DFT results

[DFT-PBEsol] α-cristobalite SiO₂(101) with a single-silanol density of 4.9 nm⁻², band of the antisymmetric C-H stretch of CH3 bonded to In (4 modes per cell) at the reacting site after the step O-SiMe3* + InMe3 → O-InMe2* + SiMe4 (earlier: SiMe3(NMe2) binds at O-H and loses NMe2 as HNMe2), 1.6 nm² per periodic cell (remark: not checked against measurements; another conformer than in r2SCAN+rVV10; the product may have lower forms): I_IR per cell (E ⊥ surface) = 4.4 km/mol